Computed values

Task: estimate the HSE06 result for Sr7Ca2Al3O12F3 (space group P1).
Answer: theoretical electronic band gap Eg with SOC included 6.03 eV

Q: What does r2SCAN give for NaYbS2 (space group R-3m)?
A: The stiffness matrix element C11 is 107 GPa, the stiffness matrix element C12 is 26.6 GPa, the stiffness matrix element C13 is 26.9 GPa, the stiffness matrix element C33 is 68.4 GPa, the stiffness matrix element C44 is 27.5 GPa and the stiffness matrix element C14 is 6.8 GPa.